Relaxed structures from a DFT study of Ca at the coincidence interface of Cu(111) with bcc Ta(110)

They can include metastable forms and reference structures, such as a clean host or a free molecule. Learned potentials proposed many of the starting structures, and made any amorphous part.

A periodic cell (CaCu97Ta40), relaxed in r2SCAN with the first 24 atoms held:
138
Lattice="7.5846 4.379 0 -2.5282 8.7579 0 0.9129 1.7468 23.9855" pbc="T T T"
Ta 0.338 3.872 20.048
Ta 3.619 4.77 20.002
Ta 6.896 5.652 20.015
Ta 4.634 7.392 20.05
Ta -0.975 8.268 20.037
Ta 0.043 10.903 19.997
Ta 3.338 11.817 20.033
Ta 1.357 6.507 20.109
Ta 2.33 9.189 20.098
Ta 5.619 10.016 20.083
Cu 1.108 2.26 22.237
Cu 2.27 4.449 22.222
Cu 5.094 4.63 22.236
Cu 1.385 11.192 22.22
Cu 3.554 6.615 22.31
Cu 6.22 6.824 22.319
Cu 0.084 9.008 22.298
Cu 5.026 13.202 22.303
Cu 4.904 8.844 22.408
Cu 3.815 10.988 22.425
Cu 6.289 11.154 22.401
Cu 7.389 9.021 22.455
Cu 1.112 6.769 22.619
Cu 2.482 8.844 22.604
Cu 2.825 2.079 0.325
Cu 0.264 2.034 0.402
Cu 4.081 4.237 0.395
Cu 6.606 4.229 0.386
Cu -0.952 8.663 0.364
Cu 2.825 10.805 0.407
Cu 5.371 10.833 0.445
Cu 1.537 4.197 0.489
Cu 2.823 6.368 0.542
Cu 5.328 6.409 0.5
Cu 1.552 8.641 0.496
Cu 4.095 8.591 0.502
Cu -1.013 4.23 0.585
Cu 0.267 6.452 0.59
Cu 1.582 1.329 2.442
Cu 0.295 3.484 2.542
Cu 2.846 3.492 2.475
Cu 5.376 3.504 2.469
Cu 4.095 5.667 2.543
Cu 6.635 5.684 2.499
Cu 0.29 7.898 2.547
Cu 2.812 7.865 2.544
Cu 1.57 10.084 2.485
Cu 4.091 10.071 2.503
Cu 5.375 12.276 2.474
Cu -0.986 5.692 2.579
Cu 1.549 5.667 2.569
Cu 5.331 7.858 2.579
Cu 0.33 0.58 4.536
Cu 1.581 2.763 4.542
Cu 4.123 2.757 4.534
Cu 0.305 9.343 4.541
Cu 4.119 11.516 4.544
Cu 0.291 4.943 4.618
Cu 2.835 4.923 4.566
Cu 5.381 4.95 4.558
Cu -0.956 7.142 4.605
Cu 1.559 7.122 4.607
Cu 4.08 7.122 4.611
Cu 6.62 7.137 4.592
Cu 2.837 9.315 4.564
Cu 5.357 9.328 4.602
Cu 0.32 2.028 6.596
Cu 2.836 2.033 6.579
Cu 1.569 4.206 6.631
Cu 4.126 4.189 6.584
Cu 6.656 4.205 6.581
Cu 2.834 6.343 6.646
Cu -0.953 8.594 6.632
Cu 1.551 8.584 6.607
Cu 4.131 8.585 6.649
Cu 2.868 10.734 6.601
Cu 0.327 6.392 6.709
Cu 5.36 6.411 6.652
Cu 6.637 8.59 6.682
Cu 5.391 10.775 6.663
Cu 2.845 3.531 8.637
Cu 6.689 5.63 8.625
Cu 1.513 10.101 8.604
Cu 2.888 12.163 8.587
Cu 0.364 3.42 8.709
Cu 4.216 5.557 8.679
Cu 0.182 7.827 8.734
Cu -0.956 10.067 8.666
Cu 4.187 10.091 8.743
Cu 5.337 12.243 8.722
Cu 1.504 5.547 8.828
Cu -0.941 5.639 8.799
Cu 5.526 7.82 8.802
Ca 2.851 7.817 9.036
Cu 5.512 4.805 10.626
Cu 1.589 11.515 10.559
Cu 0.259 9.339 10.687
Cu 1.738 2.796 10.803
Cu 6.843 6.943 10.788
Cu 5.409 13.612 10.799
Cu 0.286 4.759 10.925
Cu 3.052 5.048 10.872
Cu -1.058 7.133 10.861
Cu 5.387 9.323 10.911
Cu 3.982 11.354 10.893
Cu 1.331 6.921 11.146
Cu 4.48 7.097 11.148
Cu 2.592 9.273 11.248
Ta 0.937 1.748 13.12
Ta 1.914 4.375 13.146
Ta 5.204 5.247 13.127
Ta 1.705 11.351 13.092
Ta -0.358 6.104 13.215
Ta 2.941 6.999 13.225
Ta 6.265 7.875 13.177
Ta 0.667 8.711 13.172
Ta 4.987 12.265 13.157
Ta 4.058 9.62 13.258
Ta 3.589 4.783 15.42
Ta 6.885 5.675 15.418
Ta 0.063 10.916 15.405
Ta 3.338 11.806 15.425
Ta 0.318 3.919 15.455
Ta 1.319 6.546 15.496
Ta 4.607 7.412 15.479
Ta -0.961 8.298 15.459
Ta 2.335 9.176 15.484
Ta 5.623 10.051 15.507
Ta 0.954 1.719 17.725
Ta 1.963 4.349 17.741
Ta 5.238 5.222 17.727
Ta 1.699 11.348 17.726
Ta -0.315 6.087 17.809
Ta 2.964 6.982 17.796
Ta 6.254 7.841 17.775
Ta 0.694 8.72 17.783
Ta 3.976 9.609 17.803
Ta 4.99 12.234 17.757

A periodic cell (CaCu97Ta40), relaxed in r2SCAN with the first 24 atoms held:
138
Lattice="7.5846 4.379 0 -2.5282 8.7579 0 0.9129 1.7468 23.9855" pbc="T T T"
Ta 0.338 3.872 20.048
Ta 3.619 4.77 20.002
Ta 6.896 5.652 20.015
Ta 4.634 7.392 20.05
Ta -0.975 8.268 20.037
Ta 0.043 10.903 19.997
Ta 3.338 11.817 20.033
Ta 1.357 6.507 20.109
Ta 2.33 9.189 20.098
Ta 5.619 10.016 20.083
Cu 1.108 2.26 22.237
Cu 2.27 4.449 22.222
Cu 5.094 4.63 22.236
Cu 1.385 11.192 22.22
Cu 3.554 6.615 22.31
Cu 6.22 6.824 22.319
Cu 0.084 9.008 22.298
Cu 5.026 13.202 22.303
Cu 4.904 8.844 22.408
Cu 3.815 10.988 22.425
Cu 6.289 11.154 22.401
Cu 7.389 9.021 22.455
Cu 1.112 6.769 22.619
Cu 2.482 8.844 22.604
Cu 2.809 2.107 0.325
Cu 0.251 2.061 0.407
Cu 4.064 4.263 0.39
Cu 6.59 4.255 0.384
Cu -0.97 8.691 0.365
Cu 2.808 10.83 0.405
Cu 5.352 10.859 0.443
Cu 1.52 4.227 0.492
Cu 2.806 6.4 0.548
Cu 5.311 6.436 0.499
Cu 4.078 8.617 0.506
Cu 1.535 8.668 0.489
Cu -1.03 4.258 0.584
Cu 0.244 6.479 0.588
Cu 1.557 1.379 2.454
Cu 0.267 3.536 2.545
Cu 2.811 3.55 2.474
Cu 5.344 3.551 2.463
Cu 4.066 5.713 2.535
Cu 6.608 5.734 2.496
Cu 2.779 7.918 2.547
Cu 0.259 7.954 2.541
Cu 1.537 10.134 2.486
Cu 4.056 10.118 2.505
Cu 5.342 12.325 2.471
Cu -1.027 5.739 2.581
Cu 1.512 5.724 2.569
Cu 5.302 7.908 2.577
Cu 0.292 0.648 4.539
Cu 1.542 2.837 4.549
Cu 4.063 2.841 4.516
Cu 5.343 5.012 4.547
Cu 4.072 11.584 4.537
Cu 0.236 5.018 4.613
Cu 2.779 5.017 4.568
Cu -0.997 7.223 4.587
Cu 1.508 7.207 4.614
Cu 4.034 7.179 4.589
Cu 6.583 7.208 4.587
Cu 0.278 9.411 4.572
Cu 2.787 9.387 4.577
Cu 5.294 9.387 4.616
Cu 0.275 2.119 6.594
Cu 2.788 2.123 6.603
Cu 1.505 4.311 6.618
Cu 4.036 4.316 6.562
Cu 6.613 4.272 6.585
Cu 5.32 6.473 6.61
Cu -0.974 8.689 6.644
Cu 2.767 10.869 6.57
Cu 5.341 10.873 6.636
Cu 0.253 6.491 6.693
Cu 2.758 6.481 6.66
Cu 4.035 8.619 6.655
Cu 1.541 8.669 6.689
Cu 6.55 8.689 6.686
Cu 2.771 3.626 8.633
Cu 5.25 3.66 8.551
Cu 6.618 5.733 8.597
Cu 1.477 1.434 8.699
Cu 0.286 3.562 8.679
Cu 4.035 5.833 8.655
Cu 5.407 7.857 8.743
Cu 1.37 10.115 8.677
Cu 5.374 12.408 8.706
Cu -0.882 5.748 8.816
Cu 1.543 5.714 8.766
Cu 0.242 7.938 8.789
Cu 2.685 7.839 8.868
Ca 4.022 10.127 9.015
Cu 5.334 5.039 10.531
Cu 4.009 2.883 10.576
Cu 6.712 7.116 10.735
Cu 1.603 2.875 10.789
Cu 0.098 9.48 10.803
Cu 5.203 13.709 10.841
Cu 0.382 4.907 10.862
Cu 2.951 5.147 10.853
Cu -1.082 7.287 10.886
Cu 4.239 7.366 10.926
Cu 1.401 7.103 10.967
Cu 5.588 9.456 11.143
Cu 2.476 9.27 11.156
Cu 3.777 11.623 11.22
Ta 0.962 1.696 13.127
Ta 1.97 4.308 13.14
Ta 5.27 5.168 13.07
Ta 1.713 11.269 13.115
Ta -0.272 6.04 13.194
Ta 2.965 6.928 13.176
Ta 6.243 7.804 13.182
Ta 0.696 8.648 13.206
Ta 4.011 9.556 13.236
Ta 5.117 12.189 13.25
Ta 0.337 3.875 15.447
Ta 3.627 4.74 15.406
Ta 6.899 5.632 15.406
Ta 0.078 10.88 15.423
Ta 3.364 11.758 15.445
Ta 1.355 6.496 15.484
Ta 4.616 7.365 15.462
Ta -0.921 8.253 15.49
Ta 2.356 9.127 15.493
Ta 5.646 9.995 15.495
Ta 0.957 1.702 17.73
Ta 1.975 4.331 17.738
Ta 5.249 5.201 17.72
Ta 1.707 11.332 17.738
Ta -0.301 6.064 17.812
Ta 2.978 6.96 17.785
Ta 6.261 7.824 17.764
Ta 0.707 8.699 17.789
Ta 3.987 9.589 17.808
Ta 5.003 12.211 17.764

A periodic cell (CaCu97Ta40), relaxed in r2SCAN with the first 24 atoms held:
138
Lattice="7.5846 4.379 0 -2.5282 8.7579 0 0.9129 1.7468 23.9855" pbc="T T T"
Ta 0.338 3.872 20.048
Ta 3.619 4.77 20.002
Ta 6.896 5.652 20.015
Ta 4.634 7.392 20.05
Ta -0.975 8.268 20.037
Ta 0.043 10.903 19.997
Ta 3.338 11.817 20.033
Ta 1.357 6.507 20.109
Ta 2.33 9.189 20.098
Ta 5.619 10.016 20.083
Cu 1.108 2.26 22.237
Cu 2.27 4.449 22.222
Cu 5.094 4.63 22.236
Cu 1.385 11.192 22.22
Cu 3.554 6.615 22.31
Cu 6.22 6.824 22.319
Cu 0.084 9.008 22.298
Cu 5.026 13.202 22.303
Cu 4.904 8.844 22.408
Cu 3.815 10.988 22.425
Cu 6.289 11.154 22.401
Cu 7.389 9.021 22.455
Cu 1.112 6.769 22.619
Cu 2.482 8.844 22.604
Cu 2.836 2.058 0.33
Cu 0.276 2.009 0.401
Cu 4.092 4.215 0.396
Cu 6.614 4.206 0.383
Cu -0.942 8.638 0.363
Cu 2.834 10.784 0.411
Cu 5.382 10.809 0.445
Cu 1.548 4.171 0.484
Cu 2.832 6.345 0.536
Cu 5.339 6.386 0.499
Cu 1.563 8.619 0.501
Cu 4.106 8.568 0.502
Cu -0.999 4.207 0.582
Cu 0.277 6.427 0.594
Cu 1.606 1.278 2.44
Cu 0.317 3.438 2.538
Cu 2.865 3.454 2.479
Cu 5.393 3.463 2.473
Cu 4.112 5.627 2.541
Cu 6.654 5.642 2.494
Cu 2.833 7.823 2.546
Cu 0.31 7.853 2.549
Cu 1.59 10.044 2.494
Cu 4.11 10.027 2.507
Cu 5.389 12.234 2.465
Cu -0.971 5.643 2.586
Cu 1.569 5.622 2.564
Cu 5.358 7.818 2.575
Cu 0.357 0.517 4.529
Cu 1.618 2.682 4.524
Cu 4.148 2.707 4.541
Cu 4.139 11.458 4.542
Cu 0.319 4.871 4.609
Cu 2.862 4.877 4.579
Cu 5.406 4.894 4.557
Cu -0.95 7.083 4.582
Cu 1.589 7.056 4.601
Cu 4.127 7.073 4.599
Cu 6.657 7.075 4.593
Cu 0.349 9.261 4.558
Cu 2.863 9.253 4.575
Cu 5.375 9.257 4.627
Cu 0.365 1.944 6.598
Cu 1.616 4.086 6.599
Cu 4.148 4.151 6.61
Cu 0.306 6.319 6.638
Cu 2.913 6.318 6.642
Cu -0.92 8.512 6.624
Cu 0.371 10.67 6.572
Cu 2.886 10.677 6.59
Cu 4.162 12.891 6.574
Cu 5.426 6.33 6.65
Cu 1.624 8.448 6.651
Cu 4.147 8.497 6.694
Cu 6.679 8.511 6.701
Cu 5.384 10.692 6.665
Cu 2.985 3.279 8.597
Cu 6.745 5.517 8.642
Cu 1.649 9.857 8.622
Cu 2.939 12.094 8.579
Cu 0.283 7.818 8.709
Cu -0.904 9.996 8.656
Cu 5.396 12.135 8.708
Cu 0.297 3.278 8.755
Cu -1.028 5.555 8.771
Cu 4.319 5.55 8.758
Cu 5.439 7.744 8.794
Cu 2.976 7.803 8.815
Cu 4.113 9.946 8.768
Ca 1.655 5.526 8.999
Cu 1.702 11.33 10.535
Cu 5.631 4.65 10.672
Cu 0.316 9.277 10.686
Cu 1.799 2.765 10.794
Cu 6.749 6.823 10.847
Cu -0.963 7.03 10.798
Cu 5.516 13.561 10.779
Cu 4.27 7.033 10.932
Cu 5.378 9.213 10.905
Cu 4.103 11.261 10.866
Cu 2.73 9.074 10.967
Cu 0.19 4.614 11.111
Cu 3.296 4.812 11.144
Cu 1.435 6.946 11.224
Ta 0.892 1.803 13.111
Ta 5.232 5.318 13.137
Ta 1.671 11.432 13.074
Ta 4.969 12.313 13.137
Ta 1.868 4.425 13.211
Ta -0.369 6.178 13.216
Ta 6.193 7.937 13.197
Ta 0.698 8.788 13.165
Ta 3.963 9.685 13.199
Ta 2.986 7.038 13.252
Ta 3.585 4.821 15.441
Ta 6.877 5.715 15.425
Ta -0.967 8.332 15.44
Ta 0.043 10.956 15.393
Ta 3.327 11.847 15.421
Ta 0.287 3.958 15.473
Ta 1.309 6.59 15.502
Ta 4.592 7.462 15.495
Ta 2.32 9.22 15.474
Ta 5.593 10.094 15.489
Ta 0.949 1.732 17.724
Ta 5.237 5.234 17.735
Ta 1.692 11.368 17.724
Ta 1.955 4.364 17.751
Ta -0.323 6.107 17.811
Ta 2.957 6.997 17.8
Ta 6.247 7.859 17.777
Ta 0.689 8.737 17.772
Ta 3.965 9.63 17.797
Ta 4.989 12.249 17.751

A periodic cell (CaCu97Ta40), relaxed in r2SCAN with the first 24 atoms held:
138
Lattice="7.5846 4.379 0 -2.5282 8.7579 0 0.9129 1.7468 23.9855" pbc="T T T"
Ta 0.338 3.872 20.048
Ta 3.619 4.77 20.002
Ta 6.896 5.652 20.015
Ta 4.634 7.392 20.05
Ta -0.975 8.268 20.037
Ta 0.043 10.903 19.997
Ta 3.338 11.817 20.033
Ta 1.357 6.507 20.109
Ta 2.33 9.189 20.098
Ta 5.619 10.016 20.083
Cu 1.108 2.26 22.237
Cu 2.27 4.449 22.222
Cu 5.094 4.63 22.236
Cu 1.385 11.192 22.22
Cu 3.554 6.615 22.31
Cu 6.22 6.824 22.319
Cu 0.084 9.008 22.298
Cu 5.026 13.202 22.303
Cu 4.904 8.844 22.408
Cu 3.815 10.988 22.425
Cu 6.289 11.154 22.401
Cu 7.389 9.021 22.455
Cu 1.112 6.769 22.619
Cu 2.482 8.844 22.604
Cu 2.791 2.126 0.327
Cu 0.236 2.08 0.407
Cu 4.047 4.282 0.393
Cu 6.573 4.271 0.384
Cu -0.988 8.708 0.362
Cu 2.791 10.849 0.403
Cu 5.334 10.876 0.444
Cu 1.509 4.247 0.501
Cu 2.788 6.422 0.549
Cu 5.294 6.452 0.493
Cu 4.061 8.639 0.506
Cu 1.514 8.686 0.49
Cu -1.046 4.276 0.581
Cu 0.227 6.499 0.584
Cu 1.525 1.413 2.453
Cu 0.242 3.569 2.544
Cu 2.789 3.584 2.493
Cu 5.311 3.585 2.468
Cu 4.027 5.757 2.531
Cu 6.577 5.765 2.489
Cu 0.217 7.986 2.544
Cu 2.74 7.959 2.546
Cu 1.507 10.172 2.485
Cu 4.022 10.152 2.507
Cu 5.307 12.355 2.472
Cu -1.057 5.773 2.576
Cu 1.483 5.761 2.571
Cu 5.27 7.935 2.564
Cu 0.245 0.692 4.53
Cu 5.277 5.074 4.521
Cu 4.02 11.629 4.547
Cu 1.508 2.883 4.559
Cu 4.036 2.884 4.557
Cu 0.198 5.068 4.607
Cu 2.74 5.072 4.574
Cu 6.546 7.247 4.571
Cu -1.061 7.258 4.6
Cu 1.449 7.262 4.613
Cu 3.975 7.253 4.588
Cu 2.736 9.445 4.594
Cu 5.246 9.415 4.589
Cu 0.239 9.47 4.559
Cu 6.502 4.373 6.542
Cu 0.232 2.157 6.593
Cu 2.766 2.189 6.634
Cu 1.459 4.378 6.613
Cu 3.985 4.38 6.584
Cu 2.689 6.562 6.647
Cu 5.23 6.57 6.573
Cu 6.511 8.723 6.639
Cu -1.023 8.76 6.611
Cu 5.245 10.867 6.626
Cu 0.163 6.564 6.706
Cu 1.465 8.742 6.689
Cu 3.96 8.726 6.69
Cu 2.758 10.915 6.659
Cu 6.46 5.949 8.549
Cu 0.219 3.644 8.639
Cu 5.087 3.612 8.613
Cu 3.971 5.9 8.63
Cu 1.494 1.56 8.693
Cu 2.668 3.731 8.67
Cu 1.464 5.836 8.742
Cu 5.232 8.097 8.71
Cu -0.994 5.748 8.778
Cu 0.297 8.023 8.818
Cu 2.725 7.969 8.828
Cu 1.424 10.198 8.757
Cu 3.859 10.094 8.886
Ca 5.195 12.384 8.934
Cu 5.245 5.113 10.506
Cu 6.553 7.289 10.602
Cu 3.822 3.023 10.706
Cu 1.396 2.958 10.811
Cu 0.272 5.054 10.835
Cu 2.845 5.236 10.819
Cu 0.044 9.618 10.838
Cu 1.476 7.22 10.933
Cu 4.161 7.45 10.919
Cu 5.386 9.672 10.949
Cu 2.52 9.418 10.997
Cu 7.563 5.169 11.111
Cu -0.922 7.429 11.116
Cu 3.658 11.591 11.142
Ta 1.997 4.274 13.129
Ta 5.307 5.123 13.063
Ta 6.307 7.776 13.103
Ta 1.077 1.642 13.217
Ta -0.28 5.993 13.227
Ta 3.008 6.879 13.178
Ta 0.771 8.602 13.191
Ta 4.02 9.495 13.198
Ta 1.757 11.227 13.174
Ta 5.074 12.128 13.237
Ta 0.354 3.85 15.428
Ta 3.649 4.716 15.409
Ta 6.918 5.599 15.416
Ta 4.658 7.338 15.443
Ta 0.111 10.849 15.45
Ta 1.377 6.466 15.488
Ta -0.901 8.214 15.483
Ta 2.389 9.09 15.489
Ta 5.649 9.961 15.491
Ta 3.387 11.724 15.465
Ta 0.967 1.687 17.733
Ta 1.979 4.321 17.739
Ta 5.258 5.192 17.725
Ta 1.718 11.319 17.744
Ta -0.294 6.052 17.805
Ta 2.991 6.948 17.781
Ta 6.274 7.811 17.756
Ta 0.719 8.682 17.795
Ta 4 9.574 17.804
Ta 5.014 12.197 17.773

A periodic cell (CaCu97Ta40), relaxed in r2SCAN with the first 24 atoms held:
138
Lattice="7.5846 4.379 0 -2.5282 8.7579 0 0.9129 1.7468 23.9855" pbc="T T T"
Ta 0.338 3.872 20.048
Ta 3.619 4.77 20.002
Ta 6.896 5.652 20.015
Ta 4.634 7.392 20.05
Ta -0.975 8.268 20.037
Ta 0.043 10.903 19.997
Ta 3.338 11.817 20.033
Ta 1.357 6.507 20.109
Ta 2.33 9.189 20.098
Ta 5.619 10.016 20.083
Cu 1.108 2.26 22.237
Cu 2.27 4.449 22.222
Cu 5.094 4.63 22.236
Cu 1.385 11.192 22.22
Cu 3.554 6.615 22.31
Cu 6.22 6.824 22.319
Cu 0.084 9.008 22.298
Cu 5.026 13.202 22.303
Cu 4.904 8.844 22.408
Cu 3.815 10.988 22.425
Cu 6.289 11.154 22.401
Cu 7.389 9.021 22.455
Cu 1.112 6.769 22.619
Cu 2.482 8.844 22.604
Cu 2.823 2.107 0.322
Cu 0.269 2.062 0.406
Cu 4.082 4.263 0.39
Cu 6.608 4.254 0.385
Cu -0.954 8.69 0.364
Cu 2.825 10.826 0.402
Cu 5.371 10.858 0.443
Cu 1.54 4.228 0.492
Cu 2.826 6.399 0.542
Cu 5.33 6.434 0.496
Cu 4.095 8.616 0.503
Cu 1.55 8.664 0.494
Cu -1.012 4.258 0.584
Cu 0.263 6.479 0.592
Cu 1.586 1.376 2.451
Cu 0.302 3.536 2.539
Cu 2.848 3.548 2.479
Cu 5.375 3.542 2.456
Cu 4.1 5.717 2.536
Cu 6.642 5.732 2.49
Cu 2.809 7.914 2.545
Cu 1.559 10.133 2.477
Cu 4.088 10.113 2.502
Cu 5.373 12.32 2.475
Cu -0.992 5.74 2.587
Cu 1.556 5.725 2.562
Cu 0.284 7.946 2.555
Cu 5.335 7.907 2.574
Cu 0.339 0.644 4.537
Cu 1.594 2.837 4.546
Cu 4.116 2.828 4.53
Cu 5.392 4.994 4.519
Cu 2.81 9.395 4.548
Cu 4.119 11.569 4.544
Cu 0.314 5.026 4.59
Cu 2.842 5.019 4.573
Cu -0.968 7.204 4.627
Cu 1.557 7.202 4.618
Cu 4.082 7.192 4.597
Cu 6.636 7.203 4.572
Cu 0.306 9.404 4.573
Cu 5.344 9.386 4.613
Cu 0.34 2.132 6.595
Cu 2.853 2.108 6.604
Cu 1.599 4.318 6.622
Cu 4.121 4.287 6.563
Cu 6.679 4.266 6.559
Cu 5.383 6.437 6.57
Cu 4.041 8.683 6.616
Cu 6.676 8.691 6.612
Cu 2.849 10.853 6.6
Cu 0.317 6.488 6.706
Cu 2.841 6.496 6.682
Cu -0.952 8.67 6.667
Cu 1.556 8.67 6.658
Cu 5.368 10.814 6.72
Cu 2.875 3.56 8.628
Cu 5.41 3.615 8.568
Cu 4.046 5.671 8.649
Cu 6.785 5.683 8.574
Cu 1.61 1.388 8.699
Cu 0.458 3.569 8.703
Cu 1.588 10.157 8.674
Cu 1.602 5.747 8.802
Cu -0.852 5.864 8.83
Cu 2.704 7.932 8.802
Cu 0.301 8.007 8.781
Cu 4.012 10.223 8.804
Cu 5.382 12.272 8.753
Ca 5.365 7.963 8.906
Cu 5.513 5.102 10.531
Cu 4.177 2.978 10.582
Cu 1.779 2.929 10.808
Cu 0.335 9.56 10.781
Cu 5.419 13.701 10.788
Cu 0.381 4.943 10.864
Cu 3.068 5.171 10.919
Cu 6.961 7.064 10.913
Cu -0.873 7.349 10.92
Cu 2.767 9.334 10.915
Cu 3.995 11.577 10.892
Cu 1.562 7.15 10.962
Cu 5.505 9.643 11.123
Cu 4.374 7.311 11.267
Ta 0.967 1.7 13.134
Ta 5.223 5.189 13.072
Ta 1.681 11.281 13.087
Ta 1.933 4.314 13.154
Ta -0.309 6.07 13.204
Ta 6.225 7.861 13.214
Ta 0.69 8.662 13.168
Ta 3.962 9.58 13.227
Ta 5.048 12.203 13.167
Ta 2.908 6.923 13.284
Ta 3.606 4.744 15.415
Ta 6.882 5.641 15.401
Ta 0.059 10.88 15.419
Ta 3.343 11.771 15.413
Ta 0.314 3.882 15.461
Ta 1.312 6.504 15.512
Ta 4.599 7.378 15.497
Ta -0.955 8.262 15.461
Ta 2.33 9.143 15.485
Ta 5.611 10.015 15.492
Ta 0.948 1.7 17.728
Ta 1.962 4.33 17.746
Ta 5.244 5.203 17.723
Ta 1.699 11.336 17.725
Ta -0.319 6.072 17.811
Ta 2.965 6.963 17.799
Ta 6.251 7.827 17.773
Ta 0.693 8.707 17.785
Ta 3.972 9.596 17.806
Ta 4.991 12.213 17.753

A periodic cell (CaCu97Ta40), relaxed in r2SCAN with the first 24 atoms held:
138
Lattice="7.5846 4.379 0 -2.5282 8.7579 0 0.9129 1.7468 23.9855" pbc="T T T"
Ta 0.338 3.872 20.048
Ta 3.619 4.77 20.002
Ta 6.896 5.652 20.015
Ta 4.634 7.392 20.05
Ta -0.975 8.268 20.037
Ta 0.043 10.903 19.997
Ta 3.338 11.817 20.033
Ta 1.357 6.507 20.109
Ta 2.33 9.189 20.098
Ta 5.619 10.016 20.083
Cu 1.108 2.26 22.237
Cu 2.27 4.449 22.222
Cu 5.094 4.63 22.236
Cu 1.385 11.192 22.22
Cu 3.554 6.615 22.31
Cu 6.22 6.824 22.319
Cu 0.084 9.008 22.298
Cu 5.026 13.202 22.303
Cu 4.904 8.844 22.408
Cu 3.815 10.988 22.425
Cu 6.289 11.154 22.401
Cu 7.389 9.021 22.455
Cu 1.112 6.769 22.619
Cu 2.482 8.844 22.604
Cu 2.824 2.108 0.328
Cu 0.268 2.06 0.407
Cu 4.077 4.265 0.39
Cu 6.606 4.25 0.38
Cu -0.951 8.69 0.362
Cu 2.823 10.83 0.406
Cu 5.371 10.857 0.44
Cu 1.54 4.228 0.495
Cu 2.823 6.401 0.547
Cu 5.328 6.434 0.497
Cu 4.098 8.618 0.5
Cu 1.551 8.667 0.495
Cu -1.012 4.254 0.583
Cu 0.263 6.478 0.589
Cu 1.589 1.374 2.453
Cu 0.302 3.531 2.539
Cu 2.846 3.549 2.488
Cu 5.365 3.553 2.456
Cu 4.093 5.72 2.545
Cu 6.637 5.721 2.484
Cu 0.289 7.95 2.548
Cu 2.818 7.923 2.542
Cu 1.567 10.134 2.494
Cu 4.088 10.117 2.5
Cu 5.374 12.319 2.464
Cu -0.992 5.735 2.578
Cu 1.55 5.723 2.57
Cu 5.334 7.904 2.574
Cu 0.341 0.634 4.532
Cu 4.112 2.834 4.546
Cu 5.376 5.014 4.545
Cu 4.096 11.593 4.512
Cu 1.594 2.832 4.553
Cu 0.295 5.007 4.599
Cu 2.832 5.019 4.588
Cu -0.963 7.208 4.591
Cu 1.58 7.215 4.589
Cu 4.083 7.202 4.614
Cu 6.633 7.175 4.554
Cu 0.317 9.402 4.582
Cu 2.837 9.393 4.585
Cu 5.34 9.382 4.607
Cu 0.352 2.092 6.579
Cu 2.852 2.106 6.616
Cu 1.569 4.317 6.644
Cu 4.11 4.301 6.592
Cu 6.655 4.303 6.568
Cu 0.355 6.503 6.613
Cu 5.365 6.477 6.609
Cu 6.628 8.615 6.602
Cu 2.844 10.853 6.606
Cu 5.314 10.881 6.597
Cu 2.844 6.489 6.687
Cu -0.934 8.64 6.676
Cu 1.6 8.669 6.674
Cu 4.108 8.673 6.722
Cu 2.874 3.581 8.649
Cu 5.407 3.578 8.58
Cu 6.672 5.816 8.583
Cu 1.598 1.365 8.691
Cu 0.43 3.491 8.674
Cu 4.145 5.729 8.692
Cu 1.568 10.174 8.682
Cu 5.293 12.429 8.739
Cu 1.718 5.728 8.815
Cu 5.314 7.853 8.752
Cu 0.403 8.047 8.788
Cu 3.958 10.093 8.811
Ca -0.955 5.777 8.886
Cu 2.849 7.905 8.864
Cu 4.174 2.95 10.602
Cu 5.508 5.036 10.575
Cu 6.778 7.207 10.698
Cu 1.729 2.897 10.804
Cu 0.304 9.571 10.79
Cu 4.04 11.526 10.847
Cu 5.353 13.826 10.789
Cu 3.065 5.142 10.933
Cu 1.493 7.127 10.937
Cu 0.475 4.885 11.017
Cu 4.317 7.325 10.991
Cu 2.708 9.332 10.986
Cu -0.945 7.481 11.05
Cu 5.464 9.515 11.176
Ta 0.983 1.691 13.123
Ta 5.196 5.194 13.092
Ta 1.678 11.276 13.102
Ta 1.962 4.318 13.2
Ta -0.331 6.057 13.219
Ta 2.958 6.942 13.202
Ta 6.24 7.817 13.165
Ta 0.71 8.645 13.177
Ta 4.995 12.207 13.17
Ta 3.962 9.57 13.271
Ta 3.605 4.745 15.435
Ta 6.885 5.64 15.395
Ta 0.062 10.874 15.419
Ta 3.34 11.769 15.43
Ta 0.312 3.882 15.454
Ta 1.33 6.505 15.495
Ta 4.607 7.375 15.47
Ta -0.959 8.251 15.456
Ta 2.33 9.132 15.496
Ta 5.613 10.008 15.504
Ta 0.95 1.698 17.725
Ta 1.96 4.331 17.748
Ta 5.243 5.204 17.722
Ta 1.699 11.333 17.735
Ta -0.317 6.071 17.81
Ta 2.967 6.963 17.796
Ta 6.255 7.825 17.77
Ta 0.692 8.701 17.781
Ta 3.977 9.592 17.808
Ta 4.992 12.215 17.758
